DFT results

Crystal & Method & Remark & Single-path rate of adatom descent at the step via the hopping mechanism at 25 °C [s⁻¹] & Single-path rate of adatom descent at the step via the hopping mechanism at 100 °C [s⁻¹] & Single-path rate of adatom descent at the step via the hopping mechanism at 250 °C [s⁻¹] & Single-path rate of adatom descent at the step via the hopping mechanism at 400 °C [s⁻¹] \\
\hline
single Mn atom adsorbed at a close-packed step of Cu(100) & transition-state theory on r²SCAN+rVV10 & this method missed its lab check on barriers & 5.0 & 1200 & 660000 & 2.1e+07 \\
a single Cu adatom at a B step (with a triangular microfacet) of Ru(0001) & transition-state theory on RPBE with PBEsol's prefactor & the same calculation in r2SCAN+rVV10 missed its lab check on barriers & 20000 & 790000 & 5.3e+07 & 5.5e+08 \\
Ir/Ir(111), single adatom at a B-type step with alternating Ir and Cu edge atoms & transition-state theory on PBEsol with r²SCAN+rVV10's prefactor & the same calculation in r2SCAN+rVV10 missed its lab check on barriers; the adatom is metastable, as it's lower once it enters or rearranges the surface; the added element's arrangement is assumed & 2.2e-11 & 9.4e-07 & 0.18 & 150 \\